DFT results

[LAK on r2SCAN geometries] a-Ga2O3, Ga atom (bonded to 4 O at 1.83 to 1.90 Å) (the lower in coupling of 2 such), defect-free, quenched sample 1 (remark: such values missed their lab check; a learned potential made the glass): quadrupole coupling C_Q of ⁷¹Ga = -25.6 MHz
[r²SCAN] amorphous InGaZnO4, Ga atom (bonded to 4 O; 2.60 Å from the defect) at an O vacancy holding one H (charge +1; as H on metal; the missing O was bonded to 1 In, 1 Ga and 1 Zn; nearest metals Zn at 1.9 Å, Ga at 2.0 Å, In at 2.2 Å, Ga at 2.6 Å and Ga at 2.9 Å) (remark: such values missed their lab check; a learned potential made the glass; the sign means little, as η is near 1): quadrupole coupling C_Q of ⁷¹Ga = -14.9 MHz, field-gradient asymmetry η = 0.96
[HSE06 on r2SCAN geometries] a-InGaZnO (In:Ga:Zn = 1:3:2), Ga atom (bonded to 4 O; 2.66 Å from the defect) at an O vacancy holding one H (charge +1; as H on metal; the missing O was bonded to 1 In, 1 Ga and 1 Zn; nearest metals Zn at 1.8 Å, In at 2.2 Å, Ga at 2.7 Å, Zn at 3.3 Å and Zn at 3.7 Å) (remark: such values missed their lab check; a learned potential made the glass): quadrupole coupling C_Q of ⁷¹Ga = 19.4 MHz
[LAK on r2SCAN geometries] a-InGaZnO (In:Ga:Zn = 1:2:1), Ga atom (bonded to 5 O; 3.30 Å from the defect) at interstitial H (charge -1; as H on metal; nearest metals Zn at 1.6 Å, In at 2.2 Å, Ga at 2.2 Å, Ga at 3.3 Å and Zn at 3.6 Å) (remark: such values missed their lab check; a learned potential made the glass; usually not the lowest form at this charge; includes a lasting rearrangement of the glass): quadrupole coupling C_Q of ⁷¹Ga = -14.2 MHz